1. Nd4O4Se3 (Amm2): r²SCAN K_0 88 GPa
2. UCo2Si2 (I4/mmm), (103) surface: r²SCAN surface energy per unit area 1.87 J/m^2
3. Y2BaS4 (Pnma): the Bethe-Salpeter equation (on r²SCAN's bands) BSE binding energy of the lowest singlet exciton 0.183 eV, splitting between the lowest singlet and the first non-dark singlet 183 meV, ΔE_ST 4.9 meV
4. chromic fluoride (R-3c): r²SCAN+rVV10 net magnetic moment μ 0.00 Bohr magnetons per atom
5. Ga2FeMn (P4/mmm), (110) facet: r²SCAN E_vac − E_F 4.07 eV
6. ordered Ga0.75Al0.25P (I-42m): G0W0 with spin-orbit coupling theoretical band gap 2.44 eV
7. silver metasilicate (P2_12_12_1): DD-RSH-CAM with spin-orbit coupling theoretical band gap 3.13 eV
8. Al2GaAu3 (P2_1/m): r²SCAN heat of formation -0.34 eV/atom
9. Sn2GeSi (I-42d), interstitial F: r²SCAN (remark: may include the filling of a band) binding energy for single-F insertion 2.37 eV
10. WNb (Cmmm), (111) facet: the study of adsorption in HSE06+D4 (starting from r²SCAN's structures) energy of adsorption of CO from the D4-corrected HSE06 hybrid functional -2.88 eV
11. Ca2Mn3O8 (C2/m): HSE theoretical band gap 3.49 eV
12. In9Ir4Nd11 (Cmmm), (010) facet: r²SCAN E_vac − E_F 2.47 eV
13. CuBaSb2 (Cmcm), (101) facet: r²SCAN+rVV10 E_vac − E_F 3.71 eV
14. Pd4Ge (P-1), (1-11) facet: the study of adsorption in HSE06+D4 (starting from r²SCAN's structures) HSE06+D4 adsorption energy of hydrogen -0.72 eV, HSE06+D4 adsorption energy of sulfur -1.69 eV, HSE06-D4 adsorption energy of H relative to that of S 0.98 eV
15. Ga4SnSb2Te (I-4): the study of doping limits (r²SCAN+rVV10, against HSE06's band edges) p-type doping limit above the VBM 0.09 eV, n-type doping limit below the conduction band minimum 0.50 eV
16. CdSiN2 (Pna2_1): r²SCAN volume 11.8 Å3/atom
17. Ca3Si2P4 (P2_1/c): HSE theoretical E_g^dir 1.53 eV
18. PrTeI (Pmmn), As interstitial: the study of a defect (r²SCAN+rVV10, against HSE06's band edges) defect formation energy at mid-gap under the most favorable growth conditions 1.95 eV, formation energy of the interstitial with the Fermi level at midgap, referenced to the pure element 1.71 eV
19. AuBi3O6 (P2/m): HSE06 with spin-orbit coupling offset of the lowest direct bandgap above the fundamental bandgap (HSE06 hybrid functional with spin–orbit interaction) 0.03 eV, decrease in the HSE06 bandgap on including SOC -0.01 eV
20. MoCaSr2O6 (P2_1/c): r²SCAN r2SCAN electronic dielectric constant 4.29
21. ordered CdTe0.25S0.75 (R3m): the study of doping limits (r²SCAN+rVV10, against HSE06's band edges) n-type doping limit below the conduction band minimum -0.53 eV, p-type doping limit above the VBM -0.72 eV
22. Pd2YSr (P2_1/m), (001) facet: r²SCAN+rVV10 surface energy per unit area 0.83 J/m^2
23. NiTi4C2 (Cmcm): r²SCAN heat of formation -0.72 eV/atom
24. melilite-type MgBa2Ge2O7: HSE theoretical E_g^dir 5.66 eV